First-principles data

formula & space group & system & functional & remark & result \\
\hline
quartz (silica) & #154 & As incorporated on the O sublattice (As$_\text{O}$) & r2SCAN & - & As local moment for q = +4 (PAW sphere) 0.46 Bohr magnetons; As local moment for q = +2 (PAW sphere) 0.44 Bohr magnetons; As local moment for q = 0 (PAW sphere) 0.41 Bohr magnetons \\
MgAl2O4 spinel & Fd-3m & As on O's site & r2SCAN & the spin is unsure & As local moment for q = 0 (PAW sphere) 0.36 Bohr magnetons \\
4H-silicon carbide & #186 & interstitial As (As$_\text{i}$) & r2SCAN & the spin is unsure; a lower state may be missing; the guest may have taken a host atom's site; this charge state isn't settled & As local moment for q = +2 (PAW sphere) 0.00 Bohr magnetons; As local moment for q = 0 (PAW sphere) 0.01 Bohr magnetons \\